Calculated properties

CaZnOS (P63mc), (11-20) surface, 9.3 Å film / HSE06 hybrid DFT / electron affinity (EA) 1.94 eV
caesium tetrachloroaluminate(100) surface (Pnma, orthorhombic), d_slab = 11.6 Å / HSE06 hybrid DFT / electron affinity (EA) 1.49 eV
Sb4S2SeTe3 (Cm, monoclinic), isolated sheet, 2-layer slab / r2SCAN+D3(BJ) (remark: doubtful) / electron affinity (EA) 5.64 eV
ZnSr2PAs, slab model of the (100) surface, thickness ≈ 14 Å, indices referred to the ordered cell / DFT (PBEsol) / electron affinity (EA) 2.64 eV
Na2TlPO4 (I-42m), (100) surface, 11.2 Å film / r2SCAN+D3(BJ) / electron affinity (EA) 3.13 eV
Pt2HfS2Se4 (C2/m, monoclinic), isolated sheet, 2-layer slab / HSE06+D3 / electron affinity (EA) 4.39 eV
SnPbSTe(010) surface (P21/m, monoclinic), d_slab = 8.6 Å / HSE06 hybrid DFT / electron affinity (EA) 3.36 eV
aragonite calcium carbonate(001) surface (Pnma, orthorhombic), d_slab = 7.9 Å / DFT (PBEsol) / electron affinity (EA) 0.88 eV
AlW2NbN4(11-20) surface (P3m1, trigonal), d_slab = 6.0 Å / r2SCAN+SOC / electron affinity (EA) 3.56 eV
Mn2CdBr6, isolated sheet / r2SCAN meta-GGA / electron affinity (EA) 3.73 eV
M-type gadolinium orthotantalate(010) surface (C2/c, monoclinic), d_slab = 16.5 Å / HSE06 hybrid DFT / electron affinity (EA) 2.88 eV
ZnCdO2(010) surface (Cmc21, orthorhombic), d_slab = 6.3 Å / r2SCAN+SOC / electron affinity (EA) 4.84 eV
thorium disulphide(110) surface (Fm-3m, cubic), d_slab = 11.7 Å / DFT (PBEsol) / electron affinity (EA) 2.99 eV
Zn2Hg2STe3(010) surface (Cm, monoclinic), d_slab = 10.8 Å / DFT (PBEsol) / electron affinity (EA) 4.29 eV
Cs2PoCl2Br4(101) surface (I4/mmm, tetragonal), d_slab = 18.8 Å / HSE06 hybrid DFT / electron affinity (EA) 3.27 eV
K2CsCl3(010) surface (Immm, orthorhombic), d_slab = 9.8 Å / vdW-DF-C09 / electron affinity (EA) 0.57 eV
OsSr2H6(110) surface (Fm-3m, cubic), d_slab = 10.7 Å / HSE06 hybrid DFT / electron affinity (EA) 1.75 eV
Bi3ScS6(010) surface (P21/m, monoclinic), d_slab = 7.7 Å / r2SCAN meta-GGA / electron affinity (EA) 4.15 eV
BiNa3O4(010) surface (P2/c, monoclinic), d_slab = 13.4 Å / DFT (PBEsol) / electron affinity (EA) 3.71 eV
AlGa3PAs3(11-20) surface (P3m1, trigonal), d_slab = 7.9 Å / r2SCAN meta-GGA / electron affinity (EA) 3.78 eV
ZnCd3STe3(11-20) surface (R3m, rhombohedral), d_slab = 6.6 Å / HSE12 / electron affinity (EA) 3.43 eV
MnK2H6(110) surface (Fm-3m, cubic), d_slab = 5.7 Å / HSE06 hybrid DFT / electron affinity (EA) 1.76 eV
SbS2 (C2/m, monoclinic), isolated sheet, 1 ML / HLE16 / electron affinity (EA) 4.94 eV
silver monochloride(110) surface (P42/mnm, tetragonal), d_slab = 17.5 Å / OFR2 (remark: doubtful: the cells may differ in a second way, such as a distortion that only some of them made, so their differences needn't come from the stated change) / electron affinity (EA) 4.64 eV; vs experimental value: AgCl (Fm-3m): electron affinity = 3 eV